With PBE, we obtain for γ-titanium aluminide (space group No. 123) (uniaxial [100] strain of +2%) a computed bandgap of 0.00 eV. As measured, unstrained TiAl (phase not stated) has a band gap of 0 eV (metallic, no gap).

With PBEsol, we obtain for Al₄Ni₃Pt (space group No. 146) (+1% axial strain along [0001] at fixed cross-section) a computed bandgap of 0.00 eV.

Calculations on SnTiS₄ (space group No. 156) (pressurized to 2 GPa) with GW (G0W0@PBE) yield a computed bandgap of 1.04 eV.

With PBEsol, we obtain for Mg₁₄LiSbO₁₆ (space group No. 123) (+1.5% equibiaxial strain in (110), other strain components zero) a computed bandgap of 1.47 eV.